First-principles data

Q: What does HISS give for Cd_Al in alpha-Al2O3 (R-3c, no. 167) (overall spin moment 1 μB when the defect charge is 0, 0 μB when it is -1) (remark: from an extrapolated curve; such barriers missed their lab check, and real ones can be far lower)?
A: The classical activation energy for hole capture at charge -1, from the CC diagram is 0.14 eV.

Task: estimate the HSE06 result for Mn_Cu in cuprite (Cu2O) (remark: spin-orbit coupling matters here, and is left out; less sure for a partly filled d or f shell; this method missed its lab check).
Answer: transition level ε(0/+1) measured from the VBM 1.35 eV and transition level ε(0/+1) measured down from the CBM 0.68 eV